Computed values

PET-OMAD-S (machine-learned potential) predicts that substitutional magnesium on the aluminum site (next to 4 As) in Ga5Al2As6Sb [R3m, No. 160] (sublattice concentration 1/6) has a substitutional energy of 0.40 eV.

PBEsol predicts that substitutional oxygen on the carbon site (site 2 of 4) in NbTi5C6 [P2/m, No. 10] (sublattice concentration 1/24) has a substitutional energy of -4.11 eV.

MACE-MPA-0 (machine-learned potential) gives O substituting for S in NbS [P-3m1] (1 in 18) a substitutional energy of -0.82 eV.

PBEsol predicts that substitutional cadmium on the indium site (site 1 of 2) in ordered In0.5Al0.5N [Pmm2, No. 25] (sublattice concentration 1/12) has a substitutional energy of 2.06 eV.

PET-OMat-S (machine-learned potential) gives substitutional molybdenum on the silver site in orthorhombic AgCNS (sublattice concentration 1/8) a substitutional energy of 1.87 eV.

LDA gives substitutional zinc on the boron site (next to 2 N) in B5N2P2As [I-4m2, No. 119] (sublattice concentration 1/25) (remark: doubtful: it includes the strain energy of another functional's geometry) a substitutional energy of 0.35 eV.

PBEsol gives substitutional cadmium on the zinc site in AgZnGa [I4mm, No. 107] (sublattice concentration 1/9) a substitutional energy of 0.20 eV.

WC predicts that substitutional germanium on the antimony site in Hf3Ti7Ga3Sb3 [P-62m, No. 189] (sublattice concentration 1/6) (remark: doubtful: it includes the strain energy of another functional's geometry) has a substitutional energy of -0.62 eV.

r2SCAN predicts that Sb substituting for Se (site 1 of 2) in a sheet of ReSeTe (1 in 12) has a substitutional energy of 1.54 eV.

r²SCAN+rVV10 gives Cr substituting for In in chalcopyrite AgInS2 [I-42d] (1 in 10) a substitutional energy of 0.75 eV.

PBEsol gives Si substituting for In in InGaAlSb3 [P2] (1 in 4) (remark: doubtful) a substitutional energy of 1.01 eV.

r2SCAN predicts that substitutional nickel on the cobalt site in LaCoPdSb2 [Cmme, No. 67] (sublattice concentration 1/6) has a substitutional energy of -0.51 eV.

r²SCAN+SOC gives Ga substituting for In (site 3 of 3) in Ca2In8Sn [Cmmm] (1 in 24) (remark: doubtful: it includes the strain energy of another functional's geometry) a substitutional energy of 0.26 eV.

r2SCAN predicts that substitutional niobium on the tantalum site (site 1 of 2) in Ta3AlB8 [P6/mmm, No. 191] (sublattice concentration 1/12) has a substitutional energy of -0.24 eV.

HSE06 gives substitutional tin on the bismuth site in Y4GeBiSe2 [P2/m, No. 10] (sublattice concentration 1/4) a substitutional energy of 0.43 eV.

PBEsol predicts that substitutional carbon on the boron site in tetragonal Fe2B [I4/mcm, No. 140] (sublattice concentration 1/8) has a substitutional energy of 1.74 eV.

MACE-MPA-0 (machine-learned potential) predicts that Se substituting for Br (site 1 of 2) in Li2BrI [Cm] (1 in 12) has a substitutional energy of 2.12 eV.

PET-MAD-S 1.6+D3(BJ) (machine-learned potential) gives substitutional lead on the indium site (site 2 of 5) in In5GaP4Sb2 [Cm, No. 8] (sublattice concentration 1/15) a substitutional energy of 1.02 eV.

HSE06 gives substitutional barium on the rubidium site in Cs3RbK2Bi2 [P3m1, No. 156] (sublattice concentration 1/4) (remark: doubtful: it includes the strain energy of another functional's geometry) a substitutional energy of -0.18 eV.

HSE06 predicts that substitutional iodine on the polonium site in La2PoH4 [R-3m, No. 166] (sublattice concentration 1/4) has a substitutional energy of 0.47 eV.

PBEsol predicts that substitutional aluminum on the manganese site (site 2 of 2) in MnBi2S4 [P-1, No. 2] (sublattice concentration 1/4) (remark: not the ground state; doubtful: it relaxed to a cell whose proportions differ from the given one's by over 8%) has a substitutional energy of -0.73 eV.

r²SCAN+rVV10 gives substitutional chlorine on the selenium site (5-fold site) in Ba2Se3 [I41md, No. 109] (sublattice concentration 1/18) (remark: doubtful: it includes the strain energy of another functional's geometry) a substitutional energy of -1.50 eV.

HSE06 predicts that substitutional indium on the palladium site in BaLa2PdO5 [P4/mbm, No. 127] (sublattice concentration 1/4) has a substitutional energy of 1.35 eV.

HSE06 gives substitutional iron on the manganese site in Mn3Co [P63/mmc, No. 194] (sublattice concentration 1/18) a substitutional energy of -0.46 eV.